DFT results

formula	symmetry	case	method	result
ordered In0.6Al0.4P0.4As0.6	Imm2	(100) slab, 6.2 Å slab	PBEsol	ionization energy 5.11 eV
Cs2ScAgF6	Fm-3m	neutral Ag vacancy, 40-atom cell	r2SCAN	total magnetic moment per cell 1 μ_B; maximum local spin moment 0.243 μ_B